First-principles data

Crystal	System	Theory	Remark	Result
Si2H6 on unpassivated amorphous InGaZnO4	non-dissociative adsorption, θ = 0.86 nm⁻²	rev-vdW-DF2//r2SCAN+rVV10	not checked against measurements; one small patch, and a learned potential made the glass; at best metastable, as a reacted form is lower in r2SCAN+rVV10	adsorption energy, defined as E(adsorbate/surface) − E(surface) − E(free adsorbate) -0.76 eV
acetone adsorbed on hydroxylated anatase TiO2(001), with 4.7 terminal OH per nm²	non-dissociative adsorption, θ = 0.78 nm⁻²	RPBE-D3//r2SCAN+rVV10	not checked against measurements; the real surface's reconstruction is left out; at best metastable, as a reacted form is lower in r2SCAN+rVV10	adsorption energy, defined as E(adsorbate/surface) − E(surface) − E(free adsorbate) -0.68 eV
NH2 adsorbed on AlN(0001), with NH2 on three in four of the top Al atoms and NH3 on the rest	non-dissociative adsorption, θ = 1.00 nm⁻²	RPBE-D3//r2SCAN+rVV10	not checked against measurements; the slab has an unscreened polarization field	adsorption energy, defined as E(adsorbate/surface) − E(surface) − E(free adsorbate) -0.24 eV
HF adsorbed on monolayer WS2 (freestanding)	non-dissociative adsorption, θ = 0.72 nm⁻²	RPBE-D3//r2SCAN+rVV10	not checked against measurements	adsorption energy, defined as E(adsorbate/surface) − E(surface) − E(free adsorbate) -0.15 eV
CH3CH(CH3)CH(CH3)CH3 on Al-terminated RuAl(100)	-	RPBE//rev-vdW-DF2	the same calculation in rev-vdW-DF2 missed its lab check	energy of adsorption (negative = exothermic) 0.19 eV; E_f (vs. CH4(g), H2(g)) 4.26 eV
CH4(ads) on the mixed Si–Ti termination of C54-TiSi2(131) (unit cell edges a < b < c)	-	rev-vdW-DF2	this method missed its lab check	energy of adsorption (negative = exothermic) -0.44 eV
CO on monoclinic HfO2(001) after fluorination to 7.6 bridging F per square nanometre	non-dissociative adsorption, θ = 0.95 nm⁻²	r2SCAN+rVV10	not checked against measurements; one of several forms of this termination; the surface is metastable, as it has a lower form	adsorption energy, defined as E(adsorbate/surface) − E(surface) − E(free adsorbate) -0.63 eV
Rh(Me-amd)(CO)2 adsorbed on Al/Rh-terminated RhAl(110)	Me-amd: N,N'-dimethylacetamidinate	optB88-vdW//rev-vdW-DF2	the same calculation in rev-vdW-DF2 missed its lab check	energy of adsorption (negative = exothermic) -3.05 eV; E_f [Rh(s)/CH4(g)/NH3(g)/H2O(g)/H2(g) references] 5.80 eV